r2SCAN+rVV10 predicts that P-6m2 ZrTe(10-11) on P42/mnm MgF2(100), fit 4 has a minimum interfacial distance of 2.23 angstrom and a dipole potential step across the interface of -0.292 eV.

r2SCAN+rVV10 with HSE06 band edges predicts that a TaB2(0001) (P6/mmm)/Ba3P2O8(01-15) (R-3m) stack, coincidence cell 2 (remark: this method failed a lab check: a barrier's change between two metals on one substrate) has a φBn of 2.22 eV and a φBp of 4.84 eV.

DFT (r2SCAN) gives ScHf5 in P-62m, hexagonal a −ΔE for reaction with Mg(s) of 0.07 eV per Mg atom and a first-step magnesium uptake by weight of starting material of 1.7 %.

r2SCAN+rVV10 gives Aea2 Si2CN4(100) on F-43m InP(110) a work of separation per unit area of 0.957 J/m2, a minimum interfacial distance of 2.15 angstrom and a dipole potential step across the interface of 0.590 eV.